DFT results

| Crystal | Space group | System | observed | Method | Computed E_gap [eV] |
|---|---|---|---|---|---|
| rock-salt ZnO | Fm-3m | - | ZnO (P63mc): band gap = 3.44 eV | GW (G₀W₀@PBE) | 1.82 |
| In2Al2P3As | R3m | -3.6% biaxial strain in the (0001) plane, other dimensions held | - | DFT (PBE) | 1.11 |
| Sn2SbPCl2 | - | sheet, on the lattice of Sn2AsPCl2 | - | HSE06@PBE | 1.48 |
| MoPdGe | P-62m | - | - | DFT (PBE) | 0.00 |
| rutile TiO2 | - | biaxial ε_∥ = +3%, (100) plane | unstrained TiO2 (rutile, P42/mnm): band gap = 3.02 eV (indirect) | GW (G₀W₀@LDA) | 2.97 |
| As2 Na3 Sc1 | Cmmm, orthorhombic | - | - | DFT (PBEsol) | 0.00 |
| F4 Mg1 Pd1 | Cmmm, orthorhombic | biaxially strained by +2% in the (010) plane, cell otherwise fixed | - | DFT (PBE) | 0.00 |
| fluorite-type CoSi2 | Fm-3m | -1.6% biaxial strain in the (001) plane | - | DFT (PBE) | 0.00 |
| N8 Pb1 Si5 | Pm, monoclinic | - | - | r2SCAN meta-GGA | 1.96 |
| ordered BeSe0.25S0.75 | P-43m, cubic | - | - | DFT (PBEsol) | 2.44 |
| C1 Ga1 Ge1 V1 | P3m1, trigonal | at 1.5 gigapascals | - | DFT-LDA | 0.00 |
| CdZnTe2 | P3m1 | +1.6% biaxial strain in the (0001) plane | - | HSE06@PBE | 1.65 |